With r2SCAN, we obtain for an In atom (bonded to 5 O; to 6 O without the defect; 3.80 Å from the defect) at interstitial H (charge +1; as a hydroxyl; nearest metals Zn at 2.6 Å, Zn at 2.6 Å, In at 2.8 Å, In at 2.9 Å and Ga at 3.2 Å) in a-InGaZnO<sub>4</sub> at a low density of 5.24 g/cm³ (remark: not checked against measurements; a learned potential made the glass; without the cell's charged background, about 0.2 eV higher per unit of positive charge; with the core hole its sign may differ) an initial-state In 1s binding-energy shift (relative to its element's mean in the defect-free film) of -0.24 eV and an initial-state In 1s binding-energy shift (relative to the same atom without the defect) of -0.06 eV.